Computed values

Calculations on Li3Ba2SrAsSb2 (Amm2) with HSE06 yield a calculated electronic band gap of 1.47 eV.
With PBEsol, we obtain for CaZn (Pm-3m) a stiffness matrix element C44 of 32.77 GPa, a Poisson's ratio (Voigt–Reuss–Hill average) of 0.235, a polycrystalline longitudinal sound velocity of 4.347 km/s, a transverse elastic wave velocity in the polycrystal of 2.558 km/s and a Debye temperature derived from elastic moduli of 294.4 K.
With r2SCAN+D3(BJ), we obtain for SnPt2S3Se3 (P3m1) (-0.8% biaxial strain in the (0001) plane) a V/N of 21.2 Å³/atom.
Calculations on CrZn3Se4 (P-43m) (spins ferromagnetic) with r2SCAN-L yield a net magnetization of 0.50 μB/atom.
With PBEsol, we obtain for ZrIr2Pt (P4/mmm) an average DOS within approximately ±0.2 eV of the Fermi level of 0.472 states/eV per atom, a mean Fermi speed of 5.821 10⁵ m/s, a G_Hill of 166.7 GPa, an aggregate Young's modulus Y (VRH) of 418.6 GPa, a stiffness matrix element C11 of 460.4 GPa and a stiffness matrix element C12 of 186.1 GPa.
With r2SCAN, we obtain for wolframite-type manganese molybdate (-0.75% (001) biaxial strain) a distance from molybdenum to the furthest atom in its first coordination sphere of 2.166 Å and a (001) out-of-plane strain of 0.571 %.
Calculations on WGe4C5 (R3m) with r2SCAN yield an average DOS within approximately ±0.2 eV of the Fermi level of 0.136 states/eV per atom.
With r2SCAN, we obtain for MgNi2O3 (C2/c, monoclinic) (remark: not the ground state) a ΔEf of -1.78 eV/atom.
Calculations on bismuth antimonate (BiSbO4) (Cmmm, orthorhombic) with PET-MAD-S 1.6 (machine-learned potential) yield a Debye temperature derived from elastic moduli of 372.8 K.
Calculations on Hf2VSe3Te3 (P3m1, trigonal) with HSE06 (remark: doubtful: it includes the strain energy of another functional's geometry) yield a ΔEf of -1.07 eV/atom.
With PBEsol+DMFT, we obtain for MnFePd2 (I4/mmm) (on the lattice of TiFePd2) a long-time d-shell moment in the paramagnet (maximum over sites) of 3.913 μB and a max. instantaneous d moment of 4.008 μB.
Calculations on C2H6IP (Pbca, orthorhombic) with rVV10 yield a lowest ω_opt(Γ) (< 0 if imaginary) of 15.95 cm^-1.
Calculations on La3LuBiSb3 (Amm2, orthorhombic) with GAM yield a ΔEf of -0.66 eV/atom.
With HSE06, we obtain for FePd5Sb (P4/mmm, tetragonal) (uniaxial strain ∥ [110]: -0.75%) an average DOS within approximately ±0.4 eV of the Fermi level of 0.202 states/eV per atom and a maximum spin magnetic moment on a single atom of 3.938 μB.
Calculations on C26H16O2 (P21/c) (+3% biaxial strain in the (010) plane, other dimensions held) with HSE06+D3(BJ) (remark: doubtful: the cell isn't fully relaxed) yield a calculated direct band gap of 2.676 eV, a reciprocal of the direction-averaged inverse hole effective mass of 2.329 mₑ, an E(ε) − E(0) of 0.951 meV/atom and an average in-plane stress (tensile positive) of 0.447 GPa.
With PBEsol, we obtain for MnZnF4 (Pnc2, orthorhombic) (remark: not the ground state) a G_Hill of 26.96 GPa, an aggregate Young's modulus Y (VRH) of 73.66 GPa, a maximum spin magnetic moment on a single atom of 4.315 μB, a ΔE (vs. P-1 phase) of -1.21 meV/atom, a Poisson's ratio (Voigt–Reuss–Hill average) of 0.366 and a polycrystalline longitudinal sound velocity of 5.324 km/s.
Calculations on HfZrSnSe6 (P3m1, trigonal) with LAK yield an average DOS within approximately ±0.2 eV of the Fermi level of 0.325 states/eV per atom.
Calculations on cobalt aluminide (CoAl) (P213, cubic) with WC yield a V/N of 11.9 Å³/atom.
With PET-OMAD-S+D3(BJ) (machine-learned potential), we obtain for Mg2Al2Se3Te2 (P-3m1, trigonal) a G_Hill of 21.35 GPa, an aggregate Young's modulus Y (VRH) of 54.49 GPa, a stiffness matrix element C11 of 83.48 GPa, a stiffness matrix element C12 of 31.51 GPa, a stiffness matrix element C13 of 19.55 GPa and a stiffness matrix element C33 of 63.46 GPa.
With AM05+SOC, we obtain for WCoPt2 (P4/mmm, tetragonal) (remark: not the ground state) an average DOS within approximately ±0.2 eV of the Fermi level of 1.323 states/eV per atom, a maximum spin magnetic moment on a single atom of 0.168 μB and a maximum absolute local orbital moment of 0.036 μB.
With rev-vdW-DF2, we obtain for ScGeTe4 (Cmc21) (at 3 GPa) an average DOS within approximately ±0.4 eV of the Fermi level of 0.419 states/eV per atom.
With RPA@r2SCAN, we obtain for SrGeN2O8 (C2/m, monoclinic) a ΔEf of -0.82 eV/atom.
With r2SCAN, we obtain for Ti4Mo (I4/m) (+1% uniaxial strain along [100]) an average DOS within approximately ±0.2 eV of the Fermi level of 1.458 states/eV per atom, an E(ε) − E(0) of -0.244 meV/atom and a uniaxial stress σ (positive in tension) of 0.359 GPa.
Calculations on Rb2SiH6 (Fm-3m) (-2% biaxial strain in the (111) plane) with mTASK yield a calculated electronic band gap of 6.94 eV.
With r2SCAN, we obtain for PtIn2GeO6 (R3, rhombohedral) (uniaxial strain ∥ [0001]: +1.2%) a lattice parameter a of 5.360 Å, a lattice parameter c of 14.38 Å, a volumetric mass density of 8.259 g/cm^3, an average distance from each atom to its closest neighbor of 2.002 Å, a d_min(Ge–first shell) of 1.906 Å and a distance from germanium to the furthest atom in its first coordination sphere of 1.982 Å.
Calculations on Ta3Mo5 (Imm2, orthorhombic) with EAM (force field) yield a V/N of 16.4 Å³/atom.
With HISS, we obtain for ZrFeCo4 (F-43m, cubic) an average DOS within approximately ±0.2 eV of the Fermi level of 0.262 states/eV per atom, a DOS spin polarization near EF of 24.48 % and a maximum spin magnetic moment on a single atom of 3.324 μB.
With LDA, we obtain for NiCu2Al4 (Cmmm) a ΔEf of -0.36 eV/atom.
Calculations on Mg2Lu2O5 (P63/mmc, hexagonal) with PBEsol yield a lowest ω_opt(Γ) (< 0 if imaginary) of 32.98 cm^-1, a relative permittivity εr (electronic contribution, averaged over directions) of 3.729, an onset energy of strong light absorption (abs. coeff. 10/μm) of 4.445 eV, a 589 nm reflectivity of 11.88 %, a n at 589 nm of 2.052 and a 589 nm extinction coefficient of 0.000.
Calculations on FeMo (Pm-3m) with PET-OMat-S (machine-learned potential) yield a V/N of 13.6 Å³/atom.
Calculations on U2BiN2 (I4/mmm, tetragonal) (+1.6% (001) biaxial strain) with WC yield an average DOS within approximately ±0.2 eV of the Fermi level of 1.692 states/eV per atom, a DOS spin polarization near EF of 97.48 % and a maximum spin magnetic moment on a single atom of 1.379 μB.
With SCAN, we obtain for CsBiH (C2/m, monoclinic) (remark: doubtful: it includes the strain energy of another functional's geometry) a ΔEf of -0.20 eV/atom.